First-principles data

ZrB2 in P6/mmm, Li migration by the interstitial mechanism by DFT-r2SCAN (remark: not checked against measurements; may not be converged with the cell's size) -> highest saddle-point energy along the Li diffusion path relative to bulk Li 6.80 eV
wolfram in Pm3̄n, interstitial beryllium (Beᵢ) diffusion by PBEsol on r2SCAN geometries (remark: not checked against measurements) -> highest saddle-point energy along the Be diffusion path relative to bulk Be 3.92 eV
tantalum mononitride in P6̄2m, interstitial zinc (Znᵢ) diffusion by DFT-r2SCAN (remark: not checked against measurements; may not be converged with the cell's size) -> highest saddle-point energy along the Zn diffusion path relative to bulk Zn 10.63 eV
hafnium diboride in P6/mmm, interstitial niobium (Nbᵢ) diffusion by RPBE on r2SCAN geometries (remark: not checked against measurements; may not be converged with the cell's size) -> highest saddle-point energy along the Nb diffusion path relative to bulk Nb 15.40 eV
titanium diboride in P6/mmm, interstitial vanadium diffusion by optB86b-vdW on r2SCAN geometries (remark: not checked against measurements; may not be converged with the cell's size) -> highest saddle-point energy along the V diffusion path relative to bulk V 10.40 eV
Mo2N in I41/amd, V migration by the interstitial mechanism by optB86b-vdW on r2SCAN geometries (remark: not checked against measurements; the host's order may not be its lowest; the perfect host can distort, which makes this less sure) -> highest saddle-point energy along the V diffusion path relative to bulk V 4.57 eV
tungsten silicide in I4/mmm, interstitial palladium (Pdᵢ) diffusion by PBEsol on r2SCAN geometries (remark: not checked against measurements; may not be converged with the cell's size) -> highest saddle-point energy along the Pd diffusion path relative to bulk Pd 7.57 eV